Simulation summary

formula; symmetry; functional; remark; electron effective mass m* [m_e]
Sr2PbSnO6; P21/c; PBEsol; -; 0.55
MgAg2SiS4; I-42m; HSE06; -; 0.25
GaB4As5; Imm2; HISS; doubtful; 0.30
Ag3AsS3; R3c; PBEsol; -; 0.45
Ta2Cr2O11; R-3m; LDA+U; -; 0.87
KIrSe2; R-3m; PBEsol; doubtful; 0.30
Ba2Sr2P2O; I4/mmm; LDA; -; 0.16
HfSn2GeO8; Cmmm; PBEsol; -; 0.27